DFT results

When monoclinic InNbO4 (ε_[010] = +1.5%, uniaxial) is calculated with G0W0+BSE (remark: doubtful: the step to a band edge, which was taken from another method's bands, may not hold here), the optical gap (lowest bright exciton) is 4.878 eV, the optical reflectance for 589 nm light is 15.08 % and the refractive index at a wavelength of 589 nm is 2.269.

We ran G0W0+BSE on SiC2N4 (space group Pn-3m, No. 224) (remark: doubtful: the result may have an error that comes from the set-up or the analysis) and found that its optical gap (lowest bright exciton) is 5.341 eV, its onset energy of strong light absorption (abs. coeff. 10/μm) is 5.210 eV, its optical reflectance for 589 nm light is 6.062 % and its refractive index at a wavelength of 589 nm is 1.653.

We ran HSE06+BSE on SrPbMo2O8 (space group I-4, No. 82) (ε_[001] = -1.6%, uniaxial) and found that its optical gap (lowest bright exciton) is 3.703 eV and its 589 nm refractive index with excitonic contributions included is 2.278.

We ran HSE06+BSE on CF2OS (space group P2_1/c, No. 14) (remark: doubtful: the result may have an error that comes from the set-up or the analysis) and found that its optical gap (lowest bright exciton) is 3.936 eV.